{"compound": "orthorhombic Sr₂Bi₂S₇", "space_group": "Imma", "method": "hybrid DFT (HSE06)", "remark": "doubtful: it includes the strain energy of another functional's geometry", "E_form [eV/atom]": -0.71}
{"compound": "cubic Pb₃HgS₄", "space_group": "P-43m", "method": "optB88-vdW", "E_form [eV/atom]": -0.36}